Crystal; System; Method; Remark; Result
clean Ru(0001) surface; "reaction C6H18NSi2* + H2 → SiMe3(NHSiMe3) + H* at a full inhibitor layer of hexamethyldisilazane (bound by SiMe3(NHSiMe3) → Si2C6H18N* + ½ H2; 1.9 per nm²), 1.57 nm² supercell"; r²SCAN+rVV10; this method missed its lab check on layers' densities and losses; "ΔEr for forming the adsorbed products from the non-interacting reactants -0.52 eV; overall energy change of reaction from isolated reactants to isolated products 0.58 eV; energy required to desorb the gaseous product 1.10 eV"
amorphous HfO2 with 6.7 OH/nm²; "reaction [C4H9S]* + LaCp3 → C5H5* + [C4H9S]La(C5H5)2* (LaCp3 = tris(cyclopentadienyl)lanthanum) at a full inhibitor layer of butanethiol (bound by BuSH + OH* → C4H9S* + H2O; 3.3 per nm²), 1.19 nm² supercell"; r²SCAN+rVV10; "not checked against measurements; in the adsorbed product the ligand only bridges to the surface; one patch of a glass that a learned potential made"; ΔEr for forming the adsorbed products from the non-interacting reactants -0.54 eV
fluorine-functionalized amorphous SiO2 at a coverage of 4.1 F/nm²; reaction F* + Hf(MeCp)2Me(OMe) → Me* + Hf(MeCp)2F(OMe) (Hf(MeCp)2Me(OMe) = methoxo(methyl)bis(methylcyclopentadienyl)hafnium), 1.45 nm² supercell; r²SCAN+rVV10; "not checked against measurements; one patch of a glass that a learned potential made; the slab has a lower form"; "ΔEr for forming the adsorbed products from the non-interacting reactants -1.44 eV; overall energy change of reaction from isolated reactants to isolated products -0.75 eV; energy required to desorb the gaseous product 0.68 eV"
clean W(110) surface; "reaction MoF6 → MoF5* + F* at a full inhibitor layer of aniline (bound by aniline → C6H6N* + ½ H2; 2.7 per nm²), less one molecule per cell,, 1.48 nm² supercell"; optB88-vdW//r²SCAN+rVV10; not checked against measurements; ΔEr for forming the adsorbed products from the non-interacting reactants -4.35 eV